DFT results

GGA-PBEsol run on Cu2MnAl Heusler alloy finished: calculated band gap E_g = 0.00 eV [observed: band gap = 0 eV (Heusler, metallic, no gap)]